Calculated properties

Crystal  Space group  System  Theory  Calculated bandgap energy [eV]
Cu2SiSSe2  Cmc21  (100) surface, 11.4 Å film  HSE06 hybrid DFT  2.40
ordered In$_{0.2}$Ga$_{0.8}$P$_{0.2}$As$_{0.8}$  R3m, rhombohedral  (11$\bar{2}$0) slab, slab thickness = 8.1 Å  HSE06 hybrid DFT  1.72
Sn$_{2}$Al$_{3}$PtCa$_{3}$  P$\bar{6}$2m, hexagonal  (10$\bar{1}$0) slab, slab thickness = 18.8 Å  r2SCAN meta-GGA  0.00
Sc3Ir2Cu  Cmmm  -  DFT (PBEsol)  0.00